Simulation summary

r²SCAN gives the Er-Ni-Pb compound Er2Ni2Pb (space group #65) (remark: metallic, and in good metals electrons carry most of the heat) a bulk over shear modulus of 2.73, a longitudinal sound speed of 3.41 km/s, a transverse sound speed of 1.69 km/s, a mean sound speed of 1.90 km/s, a Debye temperature of 208 K and a minimum lattice thermal conductivity of 0.51 W/(m K). r²SCAN gives Zr4C2As (space group #63) (remark: metallic, and in good metals electrons carry most of the heat) a bulk over shear modulus of 1.63, a longitudinal sound speed of 6.77 km/s, a transverse sound speed of 3.93 km/s, a mean sound speed of 4.36 km/s, a Debye temperature of 512 K and a minimum lattice thermal conductivity of 1.3 W/(m K).